With r²SCAN+rVV10, we obtain for C5H5AgN2O2 [P21/c] an electrons per atom (filled shells, N 2p) of 3.4, a band centre from the valence band top (filled shells, N 2p) of -5.56 eV, an electrons per atom (filled shells, H 1s) of 0.7 and a band centre from the valence band top (filled shells, H 1s) of -6.76 eV. Calculations on orthorhombic Ba2AuAs3 [Fmmm, No. 69] with r²SCAN+rVV10 yield an electrons per atom (filled shells, As 4p) of 4.1 and a band centre from the Fermi level (filled shells, As 4p) of -2.77 eV. With r²SCAN+U+rVV10, we obtain for RbCaMn2Br8 [P-3] an electrons per atom (filled shells, Rb 4p) of 6.0, a band centre from the Fermi level (filled shells, Rb 4p) of -9.65 eV, an electrons per atom (filled shells, Mn 3d) of 5.2, a band centre from the Fermi level (filled shells, Mn 3d) of -3.09 eV, an electrons per atom (filled shells, Br 4p) of 5.6 and a band centre from the Fermi level (filled shells, Br 4p) of -1.62 eV. With r²SCAN+rVV10, we obtain for triclinic CsTaVS5 [P-1, No. 2] an electrons per atom (filled shells, Cs 5p) of 6.0, a band centre from the valence band top (filled shells, Cs 5p) of -8.05 eV, an electrons per atom (filled shells, Ta 5d) of 3.5, an electrons per atom (filled shells, V 3d) of 3.7, a band centre from the valence band top (filled shells, V 3d) of -2.62 eV and an electrons per atom (filled shells, S 3p) of 4.6.